First-principles data

PBEsol gives KSeAsS [Cc] a lattice constant a of 14.43 Å, a length of lattice vector b of 6.223 Å, a c-axis length of 6.061 Å, a theoretical density of 3.013 g/cm^3, a mean nearest-neighbour distance of 2.475 Å and a conventional unit cell angle β of 114.2 deg. In experiments on unstrained LaNbO4 (monoclinic, C2/c), the density is 5.906 g/cm³ (powder, X-ray density, XRD unit cell). r2SCAN gives LaNbO4 [I41/a] (-3% uniaxial strain along [001]) a lattice constant a of 5.444 Å, a c-axis length of 11.28 Å, a theoretical density of 5.878 g/cm^3, a mean nearest-neighbour distance of 1.970 Å, a shortest O–X distance (X in the first shell) of 1.868 Å and a longest O bond length in the first coordination shell of 1.868 Å.